DFT results

Crystal & Case & Functional & Shortest centre–ligand Al–O bond distance [Å] & Maximum centre-to-ligand Al–O distance [Å] & Smallest angle subtended at aluminum by two bonded oxygen atoms [degrees] & Widest angle at aluminum between two Al–O bonds [degrees] \\
\hline
gaseous Al(OEt)3⁺ & doublet, cation of: triethoxoaluminium & ωB97X-D3(BJ) & 1.627 & 1.853 & 105 & 144 \\